Simulation summary

Q: What does PET-OMat-S (machine-learned potential) give for Mn2AgAuCu2Al2 [#115]?
A: The energy of mixing from MnAuCuAl and MnAgCuAl in the F-43m structure is 0.817 meV/atom.